Computed values

When IrSi on InGaP2(001) is calculated with r2SCAN with HSE06 band edges (remark: this method failed a lab check: a barrier's change between two contacts on one III–V crystal; this method failed a lab check: a barrier's change between two nitrides or other such compounds on Si or Ge), the Schottky barrier height for electrons is 0.913 eV and the Schottky barrier height for holes is 0.820 eV.
We ran r2SCAN+rVV10 with HSE06 band edges on a hexagonal TiSe(101̄0) contact on cubic YPtSb(110) (remark: this method failed a lab check: a barrier's change between two metals on one substrate) and found that its Schottky barrier height for electrons is 0.715 eV and its Schottky barrier height for holes is -0.0724 eV.
We ran r2SCAN+rVV10 with HSE06 band edges on RuAl(110) on top of Al-terminated γ-LiAlO2-structured LiAlO₂(101) and found that its Schottky barrier height for electrons is 3.12 eV.
When ML WS₂ in contact with Ti₂CCl₂ is calculated with r2SCAN+rVV10 with HSE06 band edges (remark: this method failed a lab check: a barrier's change between two contacts, against spectra), the Schottky barrier height for electrons is 0.926 eV and the Schottky barrier height for holes is 1.14 eV.
When a hexagonal Re(101̄0) contact on orthorhombic LiB₃O₅(210) is calculated with r2SCAN+rVV10 with HSE06 band edges (remark: this method failed a lab check: a barrier's change between two metals on one substrate), the Schottky barrier height for electrons is 3.02 eV and the Schottky barrier height for holes is 5.40 eV.
When a hexagonal Ti(0001) contact on tetragonal CuBSe₂(101), fit 3 is calculated with r2SCAN+rVV10 with HSE06 band edges (remark: this method failed a lab check: a barrier's change between two metals on one substrate), the Schottky barrier height for electrons is 1.31 eV and the Schottky barrier height for holes is 1.03 eV.
We ran r2SCAN+rVV10 with HSE06 band edges on a tetragonal Ta₃B₂(110) contact on orthorhombic NdRhO₃(100) (remark: this method failed a lab check: a barrier's change between two metals on one substrate; 4f levels left out) and found that its Schottky barrier height for electrons is 0.689 eV and its Schottky barrier height for holes is 1.57 eV.
We ran r2SCAN+rVV10 with HSE06 band edges on P63/mmc NbSe2(0001) on F-43m TiPtGe(110) (remark: this method failed a lab check: a barrier's change between two metals on one substrate) and found that its Schottky barrier height for electrons is 0.830 eV and its Schottky barrier height for holes is 0.675 eV.
When Pm-3m Sc3InN(100) on P21/c Ag2SiS3(001) is calculated with r2SCAN+rVV10 with HSE06 band edges (remark: this method failed a lab check: a barrier's change between two metals on one substrate), the Schottky barrier height for electrons is 0.712 eV and the Schottky barrier height for holes is 1.80 eV.
When LaGe on Si(100) is calculated with r2SCAN with HSE06 band edges, the Schottky barrier height for electrons is 0.254 eV and the Schottky barrier height for holes is 0.865 eV.
When a hexagonal Zr(101̄0) contact on cubic CdTe(110) is calculated with r2SCAN+rVV10 with HSE06 band edges (remark: this method failed a lab check: a barrier's change between two metals on one substrate), the Schottky barrier height for electrons is 0.00461 eV and the Schottky barrier height for holes is 1.29 eV.
We ran r2SCAN with HSE06 band edges on TiC on InGaP2(110) (remark: this method failed a lab check: a barrier's change between two contacts on one III–V crystal; this method failed a lab check: a barrier's change between two nitrides or other such compounds on Si or Ge) and found that its Schottky barrier height for electrons is 0.777 eV and its Schottky barrier height for holes is 0.956 eV.
When a cubic ScSe(100) contact on SiO₂(001) (I4̄2d) is calculated with r2SCAN+rVV10 with HSE06 band edges (remark: this method failed a lab check: a barrier's change between two metals on one substrate), the Schottky barrier height for electrons is 2.78 eV and the Schottky barrier height for holes is 5.05 eV.
We ran r2SCAN+rVV10 with HSE06 band edges on P63/mmc Ta4AlC3(0001) on Fm-3m BaSe(100) (remark: this method failed a lab check: a barrier's change between two metals on one substrate) and found that its Schottky barrier height for electrons is 0.0104 eV and its Schottky barrier height for holes is 2.66 eV.
When a hexagonal Cr₂AlC(0001) contact on InSe(0001) (P6̄m2) is calculated with r2SCAN+rVV10 with HSE06 band edges (remark: this method failed a lab check: a barrier's change between two metals on one substrate), the Schottky barrier height for electrons is 0.654 eV and the Schottky barrier height for holes is 0.447 eV.
We ran r2SCAN+rVV10 with HSE06 band edges on monolayer BiOBr on NbC(100) (remark: this method failed a lab check: a barrier's change between two contacts, against spectra) and found that its Schottky barrier height for electrons is -0.539 eV and its Schottky barrier height for holes is 3.65 eV.
When Pm-3m TiIr3(100) on F-43m GaSb(100) is calculated with r2SCAN+rVV10 with HSE06 band edges (remark: this method failed a lab check: a barrier's change between two metals on one substrate), the Schottky barrier height for electrons is 0.707 eV and the Schottky barrier height for holes is -0.0923 eV.
When La₅Si₃ on Si(111) is calculated with r2SCAN with HSE06 band edges, the Schottky barrier height for electrons is 0.409 eV and the Schottky barrier height for holes is 0.710 eV.
We ran r2SCAN+rVV10 with HSE06 band edges on a trigonal Ta₂C(0001) contact on tetragonal HgI₂(001) (remark: this method failed a lab check: a barrier's change between two metals on one substrate) and found that its Schottky barrier height for electrons is 0.106 eV and its Schottky barrier height for holes is 1.66 eV.
When P-6m2 TaN(10-10) on P21/c ZrO2(110) is calculated with r2SCAN+rVV10 with HSE06 band edges (remark: this method failed a lab check: a barrier's change between two metals on one substrate), the Schottky barrier height for electrons is 1.56 eV and the Schottky barrier height for holes is 3.64 eV.
When an orthorhombic NiGe(011) contact on trigonal CaCd₂As₂(101̄1) is calculated with r2SCAN+rVV10 with HSE06 band edges (remark: this method failed a lab check: a barrier's change between two metals on one substrate), the Schottky barrier height for electrons is 0.477 eV and the Schottky barrier height for holes is 0.428 eV.
We ran r2SCAN with HSE06 band edges on Sc₃Si₅ on In₂AsP(001) (remark: this method failed a lab check: a barrier's change between two contacts on one III–V crystal; this method failed a lab check: a barrier's change between two nitrides or other such compounds on Si or Ge) and found that its Schottky barrier height for electrons is -0.196 eV and its Schottky barrier height for holes is 0.947 eV.
When a cubic TaN(100) contact on monoclinic Cu₂GeSe₃(010) is calculated with r2SCAN+rVV10 with HSE06 band edges (remark: this method failed a lab check: a barrier's change between two metals on one substrate), the Schottky barrier height for electrons is 0.0279 eV and the Schottky barrier height for holes is 0.455 eV.
We ran r2SCAN+rVV10 with HSE06 band edges on a hexagonal Ti(101̄1) contact on monoclinic Lu₂Si₂O₇(010), fit 4 (remark: this method failed a lab check: a barrier's change between two metals on one substrate) and found that its Schottky barrier height for electrons is 1.84 eV and its Schottky barrier height for holes is 4.89 eV.
When Re on Al0.25Ga0.75N is measured, the Schottky barrier for electrons is 1.68 eV (film, strained layer on GaN with 2DEG). We ran r2SCAN+rVV10 with HSE06 band edges on a hexagonal Re(101̄1) contact on monoclinic AlGa₃N₄(010) [wurtzite (11-20)] (remark: this method failed a lab check: a barrier's change between two metals on one substrate) and found that its Schottky barrier height for electrons is 1.38 eV and its Schottky barrier height for holes is 2.35 eV.
When ML PtSe₂ in contact with Td-WTe₂ is calculated with r2SCAN+rVV10 with HSE06 band edges (remark: this method failed a lab check: a barrier's change between two contacts, against spectra), the Schottky barrier height for electrons is 0.758 eV and the Schottky barrier height for holes is 0.984 eV.
When an amorphous Al₀.₅Be₀.₅O₁.₀₇N₀.₁₂/GaN stack is calculated with r2SCAN with hybrid band edges (remark: a learned potential made the glass; this method failed a lab check: barrier for electrons), the conduction band offset ΔEc (positive if lower in GaN) is 2.50 eV.
When a cubic PrB₆(111) contact on orthorhombic GeSe(100) is calculated with r2SCAN+rVV10 with HSE06 band edges (remark: this method failed a lab check: a barrier's change between two metals on one substrate; 4f levels left out), the Schottky barrier height for electrons is 0.617 eV and the Schottky barrier height for holes is 0.714 eV.
When an amorphous Ca₀.₆Sr₀.₄O/GaN stack is calculated with r2SCAN with hybrid band edges (remark: a learned potential made the glass; this method failed a lab check: barrier for electrons), the conduction band offset ΔEc (positive if lower in GaN) is 0.856 eV.
When an orthorhombic Cu₃Sn(100) contact on tetragonal Cu₂CdSiTe₄(110) is calculated with r2SCAN+rVV10 with HSE06 band edges (remark: this method failed a lab check: a barrier's change between two metals on one substrate), the Schottky barrier height for electrons is 0.764 eV and the Schottky barrier height for holes is 0.376 eV.
When a cubic Ir(110) contact on monoclinic As₂Te₃(100) is calculated with r2SCAN+rVV10 with HSE06 band edges (remark: this method failed a lab check: a barrier's change between two metals on one substrate), the Schottky barrier height for electrons is 0.297 eV and the Schottky barrier height for holes is 0.368 eV.
We ran r2SCAN+rVV10 with HSE06 band edges on Pb(111) on top of SiO₂(0001) (quartz type) and found that its Schottky barrier height for electrons is 1.98 eV.